Calculated properties

Compound	Symmetry	Functional	Compression modulus [GPa]
Mg3RhAg2	P4/mmm, no. 123	PET-MAD-S 1.6 (machine-learned potential)	78
Hg3Zn3Se3STe2	Cm, no. 8	PET-OMat-S (machine-learned potential)	44
Y4HfZrP6	Cmmm, no. 65	PET-OMat-S (machine-learned potential)	99
PbRuTeO6	P312, no. 149	SOGGA	102